Calculated properties

- orthorhombic LuCuS2 in Pnma: DFT-r2SCAN phonon free energy Fph(50 K) 32 meV/atom, phonon free energy Fph(100 K) 28 meV/atom, phonon free energy Fph(200 K) 8 meV/atom, phonon free energy Fph(298 K) -23 meV/atom, phonon free energy Fph(600 K) -159 meV/atom, phonon free energy Fph(1000 K) -398 meV/atom